BeLiNaGeSe4 (I-4) (uniaxial strain ε = +1% along [001]) was studied in SCAN0, where its calculated band gap equals 4.0 eV. Within N12, AgPt2Fe (P4/mmm) is found to have a calculated band gap of 0.0 eV.